When LaCu (space group Cmcm) is calculated with r2SCAN, the Vzz at the La nucleus is 7.09 ×10²¹ V/m², the EFG asymmetry parameter η at the La site is 0.54, the size of the La NMR quadrupolar coupling CQ is 35.3 MHz, the highest La NQR frequency is 7.34 MHz, the Vzz at the Cu nucleus is -5.24 ×10²¹ V/m² and the EFG asymmetry parameter η at the Cu site is 0.37.